Computed values

1. cubic GaP, Si-Zn pair (Si(Ga)–Zn(Ga)), q = 0: r2SCAN (remark: such values missed their lab check, which had only other elements; one k-point can split like atoms by about 0.3 eV) initial-state Ga 2p binding-energy shift from the perfect crystal (mean over 2 atoms 5.1 Å from the defect's centre, the lower in value of 2 sorts there) -0.15 eV, initial-state Ga 2p binding-energy shift from the perfect crystal (mean over 2 atoms 5.1 Å from the defect's centre, the higher in value of 2 sorts there) 0.17 eV, initial-state Ga 2p binding-energy shift from the perfect crystal (one atom 5.8 Å from the defect's centre) -0.14 eV
2. AlMo3 (Pm-3n, cubic), substitutional Pd impurity at the Mo site: optB86b-vdW on r²SCAN geometries (remark: not checked against measurements) solution energy (against bulk Pd and bulk Mo) 0.85 eV
3. reactant complex (RC) for the ligand-exchange reaction Si(CH3)3(OCH3) + Al(CH3)3 → Si(CH3)4 + Al(CH3O)(CH3)2 in the gas phase, multiplicity: singlet: PW6B95-D3(BJ)//ωB97X-D3(BJ) (remark: not checked against measurements) enthalpy at 298 K relative to the separated reactants -82.3 kJ/mol
4. boundary diffusion of Ga in hcp Ru along the (10-11)[1-210] symmetric tilt boundary: PBEsol (remark: the same calculation in r2SCAN missed its lab check) migration barrier of the pair of substitutional Ga and a vacancy on Ru sites (along [1-210]) 2.01 eV, migration barrier of the pair of substitutional Ga and a vacancy on Ru sites (along [10-1-2]) 2.71 eV
5. a-InGaZnO (In:Ga:Zn = 1:4:1), O atom (bonded to 3 Ga; 3.79 Å from the defect) at interstitial H (charge +1; as a hydroxyl; nearest metals Ga at 2.4 Å, Ga at 2.4 Å, Ga at 2.7 Å, In at 3.1 Å and Ga at 3.1 Å): r2SCAN (remark: such values missed their lab check; a learned potential made the glass) quadrupole coupling C_Q of ¹⁷O 3.70 MHz, field-gradient asymmetry η 0.14
6. diamond-cubic Ge (Fd-3m), S on Ge's site, charge +1, 1 unpaired electron: r²SCAN + T-matrix (remark: not checked against measurements; leaves out scattering by the defect's spin or reorientation; sensitive to a small gap between the defect's levels) lowest resonant phonon-scattering frequency (sharp or broad, from the scattering phase shifts) 4.8 THz
7. Q³ α-cristobalite SiO2(101) surface (4.9 SiOH nm⁻²), band of the symmetric C-H stretch of CH3 bonded to Ga (2 modes per cell) at the reacting site after the step Hf-O-H* + GaMe3 → Hf-O-GaMe2* + CH4 (earlier: HfCl4 binds at O-H and loses Cl as HCl, then H2O replaces the grafted group's Cl with OH, releasing HCl (three times)), cell area 1.6 nm²: rev-vdW-DF2 (remark: the product may have lower forms) mean length of the stretching bonds 1.101 Å
8. HCOO adsorbed on Mo(110) with a precoverage of 2.9 (CH3)3CN nm⁻², surface cell area 1.75 nm²: rev-vdW-DF2 net Bader charge on the adsorbate -1.35 e, work function change on adsorption 0.02 eV, highest harmonic wavenumber of the adsorbate 3027 cm-1
9. fluorine-terminated anatase TiO2(101) (5.2 terminal F/nm², 5.2 bridging F/nm²), surface Ti atom (bonded to 2 F and 4 O, and to O of the adsorbate; 1.5 Å below the adsorbate-free surface's top heavy atom) beside intact adsorbed acetic acid, adsorbed at an areal density of 0.86/nm²: PBEsol ΔSCF on r²SCAN+rVV10 geometries (remark: its lab check passed, but had no case like this; less sure for a transition metal in a compound) core-level Ti 2p3/2 binding-energy shift (relative to the substrate's own line) 0.76 eV
10. N2H4* decomposition to 2 NH2* on the (211) surface of rhodium already carrying 1.7 cyclopentadienyl (Cp) groups per square nanometer, surface cell area 1.78 nm²: RPBE//rev-vdW-DF2 (remark: the search may have missed a lower arrangement of the layer) activation barrier from the adsorbed reactant 0.26 eV, reverse activation barrier from the separately adsorbed products 2.54 eV
11. antipolar orthorhombic (Pbca) HfO2 with Sr on 6.25% of the cation sites and Nb on 12.5% of the cation sites, stress-free, one quasi-random Hf26Nb4Sr2O64 cell: r²SCAN+rVV10 (remark: not checked against measurements) shortest edge of the pseudocubic cell 5.008 Å, middle edge of the pseudocubic cell 5.069 Å, longest edge of the pseudocubic cell 5.238 Å
12. ordered In0.125Al0.875N (Cm, monoclinic), substitutional Ce impurity at the Al site, chemically ordered alloy, 2a site, 4 N neighbors, mean bond length 1.91 Å: DD-RSH-CAM (remark: not checked against measurements) emission width at 300 K (hole capture at charge 0) 0.65 eV
13. O_i in a-In-Ga-Zn-O (In:Ga:Zn = 2:1:2), at a site where it rests at charge 0 as a peroxide ion, with O bonded to Zn at 2.10 Å, In at 2.20 Å, In at 2.23 Å, and O bonded to In at 2.30 Å, In at 2.41 Å, In at 2.44 Å: DD-PBE0 (remark: a learned potential made the glass; not checked against measurements, and a related check on crystals missed; a single hole may be bound too weakly; one site in one model) transition level below conduction band (0/-1) 0.66 eV, transition level below conduction band (-1/-2) 1.89 eV, transition level above valence band (0/-1) 2.57 eV, transition level above valence band (-1/-2) 1.34 eV
14. adsorbed CH3NCH2 on the Si-terminated (110) surface of Mo3Si at a preadsorbed Si coverage of 11.8 atoms nm⁻², surface cell area 1.35 nm²: rev-vdW-DF2 (remark: this method missed its lab check on clean surfaces) adsorption energy (negative if bound) -1.91 eV, change in adsorption energy from the clean surface (positive if weaker) -0.23 eV
15. Os + Hg system (two neutral atoms in free space), lowest-energy electronic solution found, vs. two non-interacting atoms: scalar-relativistic r²SCAN (remark: not checked against measurements; lacks spin-orbit coupling, which matters here) interaction energy (1.2 Å apart) 138.0 eV, interaction energy (1.3 Å apart) 90.01 eV, interaction energy (1.4 Å apart) 59.19 eV, interaction energy (1.5 Å apart) 39.17 eV, interaction energy (1.6 Å apart) 26.09 eV, interaction energy (1.8 Å apart) 11.05 eV
16. shorted thin-film capacitor of wurtzite-structured Al0.67Sc0.33N(0001) with Ti-terminated TiN(111) as top and bottom electrodes, 8 cation planes thick, ordered alloy with zigzag chains of the rarer cation, rock-salt TiN strained to fit the film, single domain, with 1/3 O added for each outermost cation at its top interface: RPBE on r²SCAN+rVV10 geometries (remark: not checked against measurements; the electrode is strained by up to 5.6%; an interface reacted; sensitive to spin; carriers spilled into the film in r2SCAN+rVV10, so barriers and fields reflect a pinned band edge, not the interface) difference between the polarities in the two interfaces' mean electron barrier (polarized up minus down) 0.28 eV
17. 2H-AlN, substitutional P impurity at the N site, total magnetization (μB): 0 for q = +4, 1 for q = +3: r2SCAN (remark: it has rearranged away from the named sites; the same atoms are lower as another defect; an unsure charge correction; one charge would lose its carrier to a band; such energies were too low in their lab check) vertical emission energy if radiative (electron capture at charge +4) 3.01 eV, vertical photoionization energy (hole release from charge +4) 1.90 eV
18. HfO2 (Pca21), Sc on Hf's site next to interstitial H, charge -1, spin 1/2, about C1 symmetry, nucleus: Sc with 7 O at 2.11 to 2.31 Å and 1 H at 2.39 Å, part of the defect, 2.39 Å from the atom with the most spin: HSE06 (remark: transition-metal guests' couplings missed their lab check; this charge is never the stable one; the electron may be partly the host's own) isotropic ⁴⁵Sc hyperfine coupling a -3.76 MHz, axial ⁴⁵Sc hyperfine coupling b (A∥ = a + 2b) -0.49 MHz
19. tetragonal SrTiO3(001) in a reconstructed, hydroxylated SrO-terminated form with OH shared between two Sr and lattice OH, after F substitution of 3.3 OH nm⁻², removal of one surface atom as SrF2(g), 1.21 nm² surface cell: r²SCAN+rVV10 (remark: not checked against measurements; an upper bound) removal energy (at the easiest site found, with any ligands taken from the surface) 4.79 eV
20. hydroxylated α-Al2O3(0001), with 15.3 bridging OH per nm², reaction O-H* + O-Ga(OH)2* → (O)2Ga(OH)* + H2O (condensation; following O-H* + GaMe3 → O-GaMe2* + CH4 and then O-GaMe2* + H2O → O-GaMe(OH)* + CH4 and then O-GaMe(OH)* + H2O → O-Ga(OH)2* + CH4; the grafted Ga is bonded to one O and one OH of the surface), 1.37 nm² cell: r²SCAN+rVV10 highest occupied level of the slab (after the step, with any gaseous product gone, relative to vacuum) -6.04 eV, lowest unoccupied level of the slab (after the step, with any gaseous product gone, relative to vacuum) -1.05 eV, change in the cell's outward dipole (after the step, with any gaseous product gone, from the surface before the step) -0.23 e Å
21. LuAl3 (Pm-3m, cubic), N-vacancy pair (N(i)–V(Al)): RPBE + defect scattering theory (remark: not checked against measurements) residual resistivity in the dilute limit 18.4 μΩ cm per at.%
22. W2C (P-31m, trigonal), platinum impurity atoms dissolved, rich limits from the elemental reference phases or the onset of spontaneous vacancy formation, neglecting secondary compound phases: r2SCAN (remark: not checked against measurements) equilibrium activation energy of diffusion as an interstitial, from its most stable site (W-rich) 4.82 eV, equilibrium activation energy of diffusion as an interstitial, from its most stable site (C-rich) 4.86 eV
23. interstitial hydrogen in amorphous gallium zinc oxide (Ga:Zn = 1:2), realization no. 6 of the 156-atom cell: DD-PBE0 + transition-state theory with r²SCAN prefactors (remark: a learned potential made the glass; the activation energy is too high, to judge by measurements) log10 of the defect's diffusivity in cm²/s (charge +1, at 100 °C) -16.0, log10 of the defect's diffusivity in cm²/s (charge +1, at 200 °C) -12.9, log10 of the defect's diffusivity in cm²/s (charge +1, at 300 °C) -10.8, log10 of the defect's diffusivity in cm²/s (charge +1, at 400 °C) -9.4
24. gas-phase ion-pair formation e⁻ + LaCl3(NMe3) → LaCl3⁻ + NMe3⁺ + e⁻: PBE0-D3(BJ)//ωB97X-D3(BJ) (remark: not checked against measurements) thermochemical threshold energy at 0 K 7.58 eV
25. reaction Ir(MeCp)(chd)* → Ir(cyclo[CH2CHCHCHCHCH])(MeCp)* + H* on Ir(211) precovered with 5.5 H per nm², 1.82 nm² cell, chd: 1,3-cyclohexadiene: RPBE//rev-vdW-DF2 (remark: the clean surface's value is doubtful; it binds differently on the clean surface) energy of the transition state less that on the clean surface, both relative to the gas 1.15 eV
26. aqueous conversion of [Cd(C2H3O2)(OH)(H2O)3] (distorted trigonal bipyramidal, singlet, ligand bound by 1 carboxyl O) to [Cd(C2H3O2)(OH)(H2O)] (tetrahedral, singlet, ligand bound by 2 carboxyl O), balanced by liquid water; ligand, in any protonation state: acetate: PBE0-D3(BJ)/SMD//B3LYP-D4 with no outer waters (remark: not checked against measurements) standard Gibbs energy change at 25 °C -1.9 kJ/mol
27. aqueous conversion of [Co(NO3)(OH)(H2O)4]⁺ (octahedral, singlet, ligand bound by 1 O) to [Co(NO3)(OH)(H2O)4]⁺ (octahedral, quintet, ligand bound by 1 O), ligand, in any protonation state: nitrate: LC-ωPBE-D3(BJ)/SMD//B3LYP-D4 with no outer waters (remark: not checked against measurements; a closed shell was kept, though an open one is lower) standard Gibbs energy change at 25 °C 2.7 kJ/mol
28. wurtzite GaN (P6_3mc, hexagonal), substitutional Re impurity at the Ga site, charge +2, spin 1, about C3v symmetry, nucleus: Ga with 4 N at 1.92 to 2.04 Å, 3.21 Å from the atom with the most spin, mean of 3 alike: r²SCAN on HSE06 geometries quadrupole coupling eQVzz/h of ⁶⁹Ga 30.6 MHz, net spin on the atom (in its Voronoi cell) 0.015 electrons
29. (Ca, O)-codoped zb-AlN (Ca on 2.08% of cation sites, O on 2.08% of anion sites), stress-free, Al47CaN47O SQS supercell, one configuration: r²SCAN+rVV10 effective coordination number of Al 4.0, mean bond length of Al 1.891 Å, effective coordination number of Ca 4.0, mean bond length of Ca 2.189 Å, effective coordination number of N 4.0, mean bond length of N 1.892 Å
30. diffusion of the pair of substitutional Sn and a vacancy on Si sites along the Σ11 (113)[1-10] symmetric tilt grain boundary in fluorite NiSi2: RPBE (remark: not checked against measurements) migration barrier (along [1-10]) 1.86 eV, migration barrier (along [33-2]) 2.70 eV, migration barrier in the easiest direction minus the bulk's 0.56 eV, migration barrier in the easiest direction minus the bulk's, plus the segregation energy -0.96 eV
31. bare Ni(111) surface, ordered monolayer of the sulfonic acid C12H26O3S (R-SO3H → RSO3* + ½ H2, R = dodecyl), packing density 3.21 molecules/nm², 1 per supercell: BEEF-vdW on rev-vdW-DF2 geometries (remark: this kind of calculation missed its lab check; such changes were mostly too negative) change in work function on coating 0.23 eV
32. BN (F-43m), recoiling B atom, bonded to 4 N, 184-atom cell at 0 K: r²SCAN molecular dynamics (remark: not checked against measurements) mean threshold displacement energy (for any lasting damage, over 6 random directions) 78.5 eV, mean threshold displacement energy (for a Frenkel pair, not necessarily of the struck atom, over 6 random directions) 78.5 eV